Calculations on the removal of one surface atom as GeCl(g) on Ge(100)-(2×1), with one H on each dimer atom, after replacing 6.3 H per nm² by Cl (1.28 nm² cell) with HSE06//r2SCAN+rVV10 (remark: not checked against measurements; an upper bound) yield a lowest-energy removal cost among the sites examined, any ligands taken off the surface of 4.50 eV. With r2SCAN+rVV10 on r2SCAN geometries, we obtain for the recoil ejection of S from the surface of clean Cu(111) surface after addition of 9.1 S/nm² (kick along the outward normal to the S atom, which has 3 S-Cu bonds to the surface and is outermost, 0.66 nm² cell at 0 K) (remark: the same calculation in r2SCAN missed its lab check on differences between elements' cohesive energies) an energy required to fully detach neutral S without re-optimisation of any atomic positions of 6.22 eV. With r2SCAN+rVV10 in VASP, we obtain for iPrOH adsorbed on GaN(0001), with OH on three in four of the top Ga atoms and H2O on the rest (coverage 0.95 per nm², intact) (remark: not checked against measurements; the slab has an unscreened polarization field; the surface is metastable, as it has a lower form) an adsorption energy E_ads (negative = exothermic) of -0.93 eV. With ωB97M-V/SMD//B3LYP-D4, we obtain for the first transition state in the aqueous cleavage of the Si-O bond of Si-OH at a corner of the cage Si4O6, whose other corners bear H (a cluster model of SiO2) by acid hydrolysis with H3O⁺ (3 further explicit waters, etchant at 1 mol/L, associative path; at this point: Si-O forms) a Si(central)–O(leaving) Wiberg index of 0.82, an intrinsic atomic orbital (IAO) charge on the Si center of 1.91 e, an IAO partial charge of the leaving oxygen atom of -0.88 e and a WBI of the forming Si–O bond of 0.14. Calculations on gaseous Ti(OMe)4(NHMe2) (name: (dimethylamine)tetramethoxotitanium) with ωB97X-D3(BJ) yield a Ti Hirshfeld charge of 0.58 e, a q_Hirshfeld per OCH₃ ligand of -0.20 e and a Hirshfeld charge on the dimethylamine ligand of 0.22 e. Calculations on a H interstitial adjacent to a substitutional Ge dopant (Hᵢ–Ge_C) in carbon (C) [Fd3̄m] (net spin 1 μB at charge 0 and 0 μB at charge -1, in a metastable form at charge 0) with HISS (remark: the pair isn't bound at some charges; this method missed its lab check) yield an acceptor ionization energy (0/1-) of 4.38 eV and a charge-state transition level (0/1-) under the CBM of 1.64 eV. Calculations on an ordered monolayer of the alkene C10H20 (Si-H* + R-CH=CH2 → Si-CH2CH2R*, R = octyl) on H-terminated Si(110) (one H per surface Si atom) (4.79 molecules per nm², 2 per cell) with rev-vdW-DF2 (remark: this kind of calculation missed its lab check; such changes were mostly too negative) yield a coating-induced vacuum level shift without band bending of -0.75 eV. With LAK on r2SCAN geometries, we obtain for an O atom (bonded to 4 Ga at 1.86 to 2.25 Å) in amorphous Ga2O3 (defect-free, quenched sample 7) (remark: such values missed their lab check; a learned potential made the glass) a ¹⁷O quadrupole coupling C_Q (eQV_zz/h) of -4.01 MHz. With HSE06 on r2SCAN geometries, we obtain for an O atom (bonded to 2 Ga and 1 Zn; 2.53 Å from the defect) at an O vacancy holding one H (charge -1; as H on metal; the missing O was bonded to 1 Ga and 3 Zn; nearest metals Zn at 1.7 Å, Ga at 1.7 Å, Zn at 1.8 Å, Zn at 2.1 Å and Zn at 3.7 Å) in amorphous oxide of Ga and Zn in the atomic ratio 1:1 (remark: such values missed their lab check; a learned potential made the glass; it may ionize in a larger cell; metals trap two of the electrons) a ¹⁷O quadrupole coupling C_Q (eQV_zz/h) of 4.99 MHz. Calculations on a free-standing 1.17 nm diameter [100] nanowire of purple gold (AuAl₂) [Fm3̄m] (36 atoms per repeat, as Al24Au12) with PBEsol on rescaled r2SCAN geometries (remark: not checked against measurements; partly reconstructed from the ideal cut) yield an energy per atom relative to the bulk crystal at 0 K of 0.570 eV atom⁻¹ and an excess energy per unit nominal surface area at 0 K of 1.49 J m-2. Calculations on Ru diffusion along the Σ3 (112)[1-10] symmetric tilt grain boundary in fcc Rh with DFT (r2SCAN) (remark: this method missed its lab check) yield an energy of substitutional Ru relative to the lowest-energy Ru configuration there of 0.00 eV, an energy of the Ru–vacancy complex on Rh sites above the most stable Ru configuration there of 1.50 eV and a relative energy of the Ru interstitial or interstitialcy, referenced to the most stable Ru state there of 2.58 eV. With r2SCAN with semicore states, we obtain for a Zn atom (bonded to 4 O at 1.97 to 2.02 Å) in amorphous oxide of In and Zn in the atomic ratio 1:3 (defect-free, quenched sample 7) (remark: such values missed their lab check; a learned potential made the glass; the sign means little, as η is near 1) a zinc-67 quadrupolar coupling C_Q of 11.9 MHz.